Crystal & Space group & Case & Functional & Migration barrier for O by vacancies in all three directions [eV] \\
\hline
CaCo$_3$Ti$_4$O$_{12}$ & Im-3, no. 204 & ion: O, by: vacancy, directions: 3 & r2SCAN+U (on a learned potential's structures, which DFT didn't relax again where its forces were small, with any size correction from that potential's own relaxations) & 0.82 \\
CuTaO$_3$ & R-3c, no. 167 & ion: O, by: vacancy, directions: 3 & r2SCAN+U (on a learned potential's structures, which DFT didn't relax again where its forces were small, with any size correction from that potential's own relaxations) & 0.86 \\